First-principles data

Within r2SCAN with HSE06 band edges, an interstitial Ti atom (Ti(i)) in wurtzite aluminium nitride (remark: a lower state may be missing; an unsure finite-size correction; such peaks were too low in GaN) is found to have a PL peak position for radiative electron capture by the +3 charge state of 2.52 eV. An Er-on-Zr substitution (ErZr) in zirconium oxide (Pca2_1, #29) was studied in r2SCAN with HSE06 band edges + a polaron self-interaction correction (remark: a charge may not be stable; such peaks were too low in GaN; this method missed its lab check on levels), where its PL peak position for radiative electron capture by the 0 charge state equals 3.72 eV. Within r2SCAN with HSE06 band edges, an interstitial Ta atom (Ta(i)) in hafnium dioxide (P4_2/nmc, #137) (remark: a lower state may be missing; an unsure finite-size correction; such peaks were too low in GaN) is found to have an emission maximum assuming radiative hole capture by a center of charge +3 of 2.84 eV. Within r2SCAN with HSE06 band edges, a F-on-P substitution (FP) in zinc-blende aluminium phosphide (F-43m, #216) (remark: a charge may not be stable; such peaks were too low in GaN) is found to have an emission maximum assuming radiative hole capture by a center of charge +1 of 0.61 eV. Within r2SCAN with HSE06 band edges, a Mn-on-Zn substitution (MnZn) in IGZO (R3m, #160) (remark: such peaks were too low in GaN; this method missed its lab check on levels) is found to have a PL peak position for radiative electron capture by the +2 charge state of 0.74 eV. An Er-on-Zr substitution (ErZr) in hafnium zirconate (Cmmm, #65) was studied in r2SCAN with HSE06 band edges + a polaron self-interaction correction (remark: such peaks were too low in GaN; this method missed its lab check on levels), where its PL peak position for radiative electron capture by the 0 charge state equals 3.57 eV. An As-on-Mo substitution (AsMo) in molybdenite (molybdenum(IV) sulfide) (P6_3/mmc, #194) was studied in r2SCAN+rVV10 with HSE06 band edges (remark: such peaks were too low in GaN; this method missed its lab check on levels), where its PL peak position for radiative electron capture by the 0 charge state equals 1.04 eV. Within r2SCAN with HSE06 band edges, an interstitial Zn atom (Zn(i)) in silicon carbodiimide nitride (Aea2, #41) (remark: a lower state may be missing; such peaks were too low in GaN) is found to have a PL peak position for radiative electron capture by the +2 charge state of 1.63 eV.